PET-OMAD-S (machine-learned potential) gives Pt2Si2Zr in I4/mmm an atomic volume of 15.7 Å³ per atom.
DFT (LDA) gives half-Heusler NiSbSc (-2.4% uniaxial strain along [001]) an elastic strain energy of 6.907 meV per atom and a tension-positive uniaxial stress of -5.313 GPa.